PBE0 run on cubic BZO finished: computed E_g^dir = 5.73 eV, density = 6.23 g/cm^3, decomposition energy (negative if stable) = -49 meV per atom [measured: smallest direct gap = 5.3 eV (cubic perovskite, Gamma-Gamma), density = 6.26 g/cm³ (cubic, theoretical density)]
rev-vdW-DF2 run on SrMoCl4 (P4/mmm) finished: computed E_g^dir = 0.90 eV
HSE run on NaMg2PCl2 (P-3m1) finished: computed E_g^dir = 3.50 eV
HSE run on Cs2InGaCl6 (Fm-3m) finished: computed E_g^dir = 2.99 eV
HSE run on LuAgOSe (P4/nmm) finished: computed E_g^dir = 1.88 eV
HSEsol run on TlSi2BTe6 (P1) finished: computed E_g^dir = 2.11 eV, density = 5.76 g/cm^3, decomposition energy (negative if stable) = 46 meV per atom
HSE run on Na2Ba(O2)2 (C2/m) finished: computed E_g^dir = 4.67 eV
HSE run on Th(SeO3)2 (Pnnm) finished: computed E_g^dir = 5.98 eV